First-principles data

| Crystal | Space group | observed | Functional | Result |
|---|---|---|---|---|
| 8H-SiC | - | SiC (phase not stated): density = 3.2 g/cm³ (fiber); SiC (β, F-43m): cohesive energy = 300 kcal/mol | PBE | volumetric mass density 3.17 g cm⁻³; E_compound − E_competing phases -204 meV atom⁻¹; E_coh 6.41 eV/atom |
| Eu2BeSi3 | Fmmm | - | r2SCAN | magnetic moment 2.37 μB/atom |
| SnRhU | P6̄2m, #189 | - | r2SCAN | enthalpy of formation -0.65 eV/atom |
| Cs2AsBrCl4 | I4mm | - | DD-RSH-CAM with spin-orbit coupling | computed band gap 5.46 eV |